Calculated properties

baddeleyite (O2Zr), defect pair of strontium incorporated on the zirconium sublattice and niobium incorporated on the zirconium sublattice, charge -2, spin 1/2, about C1 symmetry, nucleus: Zr with 7 O at 2.06 to 2.27 Å, 3.41 Å from the atom with the most spin
functional: DD-PBE0 on HSE06 geometries
remark: not checked against measurements
⁹¹Zr quadrupole coupling constant C_Q: -23.3 MHz